tetragonal AgAlSe2(110)/cubic AlAs(110) interface / HSE (remark: this method missed its lab check) / valence band lineup (film measured from the substrate) -0.52 eV / conduction band lineup (film measured from the substrate) -0.19 eV
orthorhombic LaBO3(011)/palmierite-type Ba3P2O8(0001) interface / r2SCAN+rVV10 with HSE06 band edges / valence band lineup (film measured from the substrate) -0.04 eV / conduction band lineup (film measured from the substrate) -0.36 eV